Computed values

Q: What does TASK give for an N dangling bond (backed by two Si) near the interface of SiO2 on Si3N4 (model 2) (5.1 Å into the amorphous Si3N4 from interface 1) (remark: one site in one model; the glass itself may hold the carrier; the same calculation in HSE06 missed its lab check)?
A: The transition level above valence band of amorphous Si3N4 (0/-1) is 0.46 eV.